compound; space group; functional; remark; B/G; P-wave velocity V_P [km/s]; transverse sound velocity [km/s]; average elastic wave velocity v_m [km/s]; θ_D [K]; glass limit of κ_lat [W m-1 K-1]
Eu(NO3)3; P2_1/c; r²SCAN+rVV10; -; 1.97; 3.43; 1.89; 2.10; 268; 0.73
CaGe2S4; Pnma; r2SCAN; -; 2.33; 4.84; 2.53; 2.83; 291; 0.66
Cu2ZrSeS2; C2/m; r2SCAN; -; 2.34; 4.03; 2.10; 2.35; 257; 0.62
Sr3CaZn4; P4/mmm; r2SCAN; metallic, and in good metals electrons carry most of the heat; 1.53; 3.64; 2.15; 2.39; 234; 0.48
LaInGeS4; P21; r²SCAN+rVV10; -; 1.53; 3.13; 1.85; 2.05; 206; 0.43
VWB3; Cmcm; r2SCAN; metallic, and in good metals electrons carry most of the heat; 1.41; 7.91; 4.78; 5.28; 760; 2.3
Rh3IrIn4; P4/mmm; r2SCAN; metallic, and in good metals electrons carry most of the heat; 2.55; 4.75; 2.41; 2.70; 316; 0.82
C4H11ClSi; Pna2_1; r²SCAN+rVV10; -; 2.27; 3.31; 1.75; 1.95; 268; 0.81
Y4PtAg3; Pmm2; r2SCAN; metallic, and in good metals electrons carry most of the heat; 5.33; 3.53; 1.37; 1.55; 160; 0.42
SrV2O6 (strontium metavanadate); C2/c; r2SCAN; -; 2.68; 3.83; 1.91; 2.15; 245; 0.63
Mg2ZnNiO4; P2/m; r²SCAN+U; -; 1.70; 7.90; 4.54; 5.04; 712; 2.1
SrV10O15; Cmce; r²SCAN+U; -; 2.03; 7.55; 4.12; 4.59; 621; 1.8
La2Y2Ag; I4/mmm; r2SCAN; metallic, and in good metals electrons carry most of the heat; 1.65; 3.47; 2.01; 2.23; 211; 0.42
Y4BiAsTe2; P2/m; r²SCAN+rVV10; metallic, and in good metals electrons carry most of the heat; 1.67; 4.33; 2.50; 2.77; 271; 0.56
In2Ga8Al; P4/mmm; r2SCAN; metallic, and in good metals electrons carry most of the heat; 6.86; 3.05; 1.06; 1.21; 132; 0.39
YZrMo4; F-43m; r2SCAN; metallic, and in good metals electrons carry most of the heat; 3.44; 5.36; 2.45; 2.76; 309; 0.80
RbAuI6; P-1; r²SCAN+rVV10; -; 2.52; 1.76; 0.90; 1.00; 87; 0.17
Ba4In2F; I4/mmm; r2SCAN; metallic, and in good metals electrons carry most of the heat; 2.26; 2.79; 1.47; 1.65; 144; 0.27
ScHfNi2Al4; Amm2; r2SCAN; metallic, and in good metals electrons carry most of the heat; 1.52; 6.38; 3.77; 4.18; 499; 1.2
Sr2BiVO6; Cmc2_1; r2SCAN; -; 2.25; 4.18; 2.21; 2.47; 288; 0.74
ZrTa5Mo6; Immm; r2SCAN; metallic, and in good metals electrons carry most of the heat; 3.55; 4.87; 2.20; 2.48; 288; 0.78
Mg6GaBi; Amm2; r2SCAN; metallic, and in good metals electrons carry most of the heat; 3.08; 3.98; 1.90; 2.13; 225; 0.54
Rb2Sb4S7; P2_1/c; r²SCAN+rVV10; -; 1.70; 3.12; 1.79; 1.99; 195; 0.40
YCo2RhSi2; Imma; r2SCAN; metallic, and in good metals electrons carry most of the heat; 1.65; 6.85; 3.97; 4.40; 543; 1.4
BaSr2Al2; Cmc21; r²SCAN+rVV10; metallic, and in good metals electrons carry most of the heat; 1.90; 3.31; 1.84; 2.05; 178; 0.33
NpO2Br2; I4/mmm; r²SCAN+rVV10; -; 1.61; 3.70; 2.15; 2.39; 241; 0.51
LaSiP3; P21/c; r2SCAN; -; 1.69; 5.37; 3.08; 3.43; 363; 0.81
MnRuAl2; P4/mmm; r2SCAN; metallic, and in good metals electrons carry most of the heat; 1.40; 6.79; 4.11; 4.54; 566; 1.5
NaNbCl6 (sodium hexachloroniobate(V)); P2_1/c; r²SCAN+rVV10; -; 1.94; 3.00; 1.66; 1.85; 188; 0.41
Zr2Fe3Ga4; Fmmm; r2SCAN; metallic, and in good metals electrons carry most of the heat; 1.95; 5.40; 2.98; 3.32; 399; 1.0
Ba3Ta2MoO9; P-3m1; r²SCAN+U; metallic, and in good metals electrons carry most of the heat; 1.80; 6.15; 3.48; 3.87; 479; 1.3
ErPt; Pnma; r2SCAN; metallic, and in good metals electrons carry most of the heat; 3.17; 3.44; 1.62; 1.82; 196; 0.48